Simulation summary

vacuum-separated ZrO2 (111) slab containing 5 cation planes and constructed from the non-centrosymmetric orthorhombic structure (space group Pca2_1), ε_biaxial = +1.5%, 1 OH⁻(ads) on P+ and 1 H⁺(ads) on P− per cell of area 47 Å², polar axis ∥ [001] | one-shot HSE06 on r2SCAN+rVV10 orbitals and geometries (remark: not checked against measurements) | surface energy γ (mean of both faces, relative to the equally strained crystal and free H2O at 0 K) 1.0 J/m2 | energy relative to the bulk monoclinic (P21/c) phase without strain and free H2O at 0 K 374.2 meV per cation | energy of the corresponding bulk at the same strain with respect to unstrained monoclinic (P21/c) bulk 80.0 meV per cation | E_ads per charge pair put on the faces of the bare film by taking up H2O (negative if favourable) -1.646 eV
a free-standing (110) film of 8 cation layers cut from polar orthorhombic (Pca21) HfO2, polar axis c, with 1 × (O added as a peroxide) on each face per 36 Å² cell | LDA on r2SCAN+rVV10 geometries (remark: not checked against measurements) | surface energy γ (mean of both faces, relative to the crystal and free O2 at 0 K) 1.7 J/m2 | formation energy relative to monoclinic P21/c bulk and gas-phase O2 at 0 K 541.8 meV per cation | bulk energy of the parent phase with respect to monoclinic P21/c bulk 48.6 meV per cation | chemisorption energy per O from O2 as a peroxo species on the bare film (negative when favoured) -0.319 eV | absolute vacuum-level difference between the two surfaces 1.69 eV
wurtzite ZnO (10-10) slab model (space group P63mc, 6 cation layers, no substrate), pristine surfaces, ε_biaxial = -2% | LDA on r2SCAN+rVV10 geometries (remark: not checked against measurements) | surface energy γ (mean of both faces, relative to the equally strained crystal) 1.2 J/m2 | energy relative to the bulk wurtzite (P63mc) phase without strain 209.0 meV per cation | energy of the equally strained crystal that it was cut from relative to the bulk wurtzite (P63mc) phase without strain 0.8 meV per cation | absolute vacuum-level difference between the two surfaces 0.02 eV
vacuum-separated Hf0.5Zr0.5O2 (010) slab containing 4 cation planes and constructed from the nonpolar orthorhombic structure (space group Pbcn), Miller indices referred to a 4.9 × 5.7 × 5.2 Å cell, alternating Hf and Zr planes, clean surface | PBEsol on r2SCAN+rVV10 geometries (remark: not checked against measurements) | surface energy γ (mean of both faces) 1.3 J/m2 | total energy relative to the bulk m-phase (P21/c) 666.6 meV per cation | bulk energy of the parent phase with respect to monoclinic P21/c bulk 146.2 meV per cation | absolute vacuum-level difference between the two surfaces 0.15 eV
PtSi (Pnma, No. 62), (201) surface plane, outer planes as cut: Pt/Si/Si/Pt at depths of 0.0/0.3/0.6/0.9 Å, axes: 5.7 × 3.6 × 6.0 Å | rev-vdW-DF2 (remark: not checked against measurements) | surface energy γ 1.7 J/m2
Ni2Si (Pnma), (110) surface, outer planes as cut: Ni/Ni/Ni/Ni at depths of 0.0/0.4/0.6/1.0 Å, axes: 5.0 × 3.7 × 7.0 Å | optB88-vdW//rev-vdW-DF2 (remark: not checked against measurements) | surface energy γ (at mid-range chemical potentials) 2.4 J/m2
ScSi (Cmcm), (001) surface, axes: 4.0 × 9.9 × 3.7 Å | rev-vdW-DF2 (remark: not checked against measurements) | surface energy γ 1.6 J/m2